Calculations on iodine on the tellurium site in Te2Se (P1) (substitution level 1/18) with GGA-PBE yield an a-axis lattice constant of 4.408 Å, a unit-cell parameter b of 4.401 Å, a unit-cell edge length c of 5.785 Å, an average bond length at the dopant site (2 nearest neighbors) of 3.225 Å and an atomic volume change ΔΩ/Ω0 of -1.060 %.
Calculations on a hexagonal gallium nitride(10-10) slab (5.5-Å-thick slab) with r2SCAN+D4 (remark: doubtful: it includes the strain energy of another functional's geometry) yield a surface energy of 1.94 J m⁻².
With GGA-PBE, we obtain for a GaBNSb(11-20) slab (P3m1) (8.6-Å-thick slab) an average DOS within approximately ±0.2 eV of the Fermi level of 0.086 states/eV per atom.
Calculations on an ordered In0.5Al0.5P0.5As0.5(11-20) slab (R3m) (6.1-Å-thick slab) with GGA-PBEsol yield a valence band maximum below the vacuum level of 5.33 eV.
Calculations on a W6Ta(010) slab (Fmmm) (6.7-Å-thick slab) with r²SCAN yield a mean distance to the closest neighbouring atom of 2.705 Å, a geometric slab thickness excluding atomic radii of 4.695 Å and a minimum nearest-neighbour distance of 2.678 Å.
With AM05, we obtain for a (111) film of Co (about 8 Å thick, with Pd for the outermost Co) a magnetic moment of 0.94 μB per atom.
Calculations on ordered In0.75Ga0.25N (Pm) with GGA-PBE yield a bulk modulus of 130 GPa.
Calculations on an ordered NbAs0.5P0.5(100) slab (Imm2) (10.0-Å-thick slab) with LDA yield a surface energy of 2.83 J m⁻².
Calculations on SnCs2Br3I3 (Fmm2) with PET-OMat-S (machine-learned potential) yield an E_form of -1.23 eV per atom.
Calculations on PbIn (C2/m) with GGA-PBEsol yield an average DOS within approximately ±0.2 eV of the Fermi level of 0.437 states/eV per atom and a mean magnitude of the group velocity on the Fermi surface of 12.27 10⁵ m/s.
Calculations on lead on the zirconium site (next to 2 C and 4 N) in Zr4CN3 (Pm-3m) (25% Pb-doped) with GGA-PBE yield an average DOS within approximately ±0.4 eV of the Fermi level of 0.318 states/eV per atom.
With GGA-PBE, we obtain for neutral boron in an interstitial position in ordered Hf0.5Ti0.5N (P-6m2) (supercell size: 36 atoms) a maximum host-atom displacement of 0.588 Å.